{"formula": "amorphous SiO2 surface with an OH density of 4.1 nm⁻²", "case": "tetrakis(dimethylamido)zirconium adsorbed on a full inhibitor layer of acetic acid (bound by AcOH + OH* → C2H3O2* + H2O; 3.4 per nm²), 1.45 nm² periodic slab, gas held at 10 Pa", "xc": "transition-state theory on rev-vdW-DF2//r2SCAN+rVV10", "remark": "not checked against measurements; one patch of a glass that a learned potential made; the slab has a lower form; with estimated vibrations", "lg θeq for molecular adsorption at 250 °C, with no reactions considered": -10.8}
{"formula": "amorphous Si3N4 with 4.3 NH2 and 4.3 NH per nm²", "case": "bis(cyclopentadienyl)dihydridomolybdenum adsorbed on a full inhibitor layer of acetylacetone (enol) (bound by Hacac + NH2* → C5H7O2* + NH3; 3.4 per nm²), 1.16 nm² cell, gas at 10 Pa", "xc": "transition-state theory on r2SCAN+rVV10", "remark": "not checked against measurements; one patch of a glass that a learned potential made; the slab has a lower form; with estimated vibrations", "lg θeq for molecular adsorption at 250 °C, with no reactions considered": -7.4}
{"formula": "clean Cu(111) surface", "case": "tricarbonyl(2,3-dimethylbutadiene)ruthenium adsorbed on a full inhibitor layer of 3-hexyne (bound by hexyne → C6H9* + ½ H2; 2.7 per nm²), 1.48 nm² periodic slab, gas held at 10 Pa", "xc": "transition-state theory on r2SCAN+rVV10", "remark": "not checked against measurements; with estimated vibrations", "lg θeq for molecular adsorption at 250 °C, with no reactions considered": -9.3}
{"formula": "amorphous Al2O3 surface with an OH density of 7.2 nm⁻²", "case": "Si3H8 adsorbed, 1.11 nm² periodic slab, gas held at 10 Pa", "xc": "transition-state theory on ωB97M-V//r2SCAN+rVV10", "remark": "not checked against measurements; includes a surface proton's move; one patch of a glass that a learned potential made; the slab has a lower form", "lg θeq for molecular adsorption at 250 °C, with no reactions considered": -5.0}
{"formula": "clean W(110) surface", "case": "HfCl4 adsorbed on a full inhibitor layer of 2,2,6,6-tetramethyl-3,5-heptanedione (enol) (bound by Hthd → C11H19O2* + ½ H2; 1.3 per nm²), less one molecule per cell,, 1.48 nm² periodic slab, gas held at 10 Pa", "xc": "transition-state theory on rev-vdW-DF2//r2SCAN+rVV10", "remark": "not checked against measurements; with estimated vibrations", "lg θeq for molecular adsorption at 250 °C, with no reactions considered": 0.0}
{"formula": "clean Ru(0001) surface", "case": "(cyclopentadienyl)tris(dimethylamido)hafnium adsorbed on a full inhibitor layer of acetylacetone (enol) (bound by Hacac → C5H7O2* + ½ H2; 2.5 per nm²), less one molecule per cell,, 1.57 nm² periodic slab, gas held at 10 Pa", "xc": "transition-state theory on optB88-vdW//r2SCAN+rVV10", "remark": "not checked against measurements; with estimated vibrations", "lg θeq for molecular adsorption at 250 °C, with no reactions considered": -4.1}
{"formula": "bare TiN(100)", "case": "bis(ethylcyclopentadienyl)ruthenium adsorbed on a full inhibitor layer of benzenethiol (bound by PhSH → C6H5S* + ½ H2; 2.8 per nm²), less one molecule per cell,, 1.78 nm² cell, gas at 10 Pa", "xc": "transition-state theory on rev-vdW-DF2//r2SCAN+rVV10", "remark": "not checked against measurements; its electronic state is in doubt; with estimated vibrations", "lg θeq for molecular adsorption at 250 °C, with no reactions considered": -7.6}
{"formula": "bare Mo(110)", "case": "tricarbonyl(trimethylenemethane)ruthenium adsorbed on a full inhibitor layer of acetic acid (bound by AcOH → C2H3O* + O* + ½ H2; 3.9 per nm²), less one molecule per cell,, 1.54 nm² cell, gas at 10 Pa", "xc": "transition-state theory on r2SCAN+rVV10", "remark": "not checked against measurements; it binds more strongly between the inhibitors; rates may be too high at low temperature; with estimated vibrations", "lg θeq for molecular adsorption at 250 °C, with no reactions considered": -7.4}
{"formula": "amorphous HfO2 surface with 6.7 OH groups per nm² following the reaction MoCl5 → MoCl4* + Cl*", "case": "H2 adsorbed, 1.19 nm² periodic slab, gas held at 10 Pa", "xc": "transition-state theory on ωB97M-V//r2SCAN+rVV10", "remark": "not checked against measurements; one patch of a glass that a learned potential made", "lg θeq for molecular adsorption at 250 °C, with no reactions considered": -8.0}